Calculated properties

Ga₄MnRe₃Si₄ (I4mm), +3% strain applied along the [110] axis / LDA / computed energy gap 0.0 eV
HfSeH2 (Pmn21), -2% uniaxial strain along [100] / r2SCAN / minimum optical phonon frequency ω_min at the Γ point (imaginary modes negative) 96.96 cm-1